| Formula | System | Theory | Remark | net Si loading per cycle at T = 100 °C [atoms/nm²] | net Zr loading per cycle at T = 100 °C [atoms/nm²] | net Si loading per cycle at T = 200 °C [atoms/nm²] | net Zr loading per cycle at T = 200 °C [atoms/nm²] | net Si loading per cycle at T = 300 °C [atoms/nm²] | net Zr loading per cycle at T = 300 °C [atoms/nm²] |
|---|---|---|---|---|---|---|---|---|---|
| thermal ALD of ZrSi2 on Si-terminated ZrSi2(021) (axes c < a < b) from Zr(N(CH3)2)3Cp, then SiH2Cl2 | doses: 10 Pa for 2 s then 100 Pa for 10 s, with 5 s purges | a mean-field microkinetic model on RPBE//rev-vdW-DF2 (worse than guessing on published processes) | this model missed its lab check; the model has no sink for the precursor's carbon, so any that stays limits growth; some by-products' volatility is assumed; no growth of ZrSi2; that may be false, as this functional puts deposition too far uphill | 0.00 | 0.00 | 0.00 | 0.00 | 0.00 | 0.00 |